| compound | symmetry | case | theory | E_form [eV] |
|---|---|---|---|---|
| orthorhombic Cu2In2MgS5 | C222_1 | neutral copper-site vacancy, Cu-rich regime | r2SCAN | 0.8 |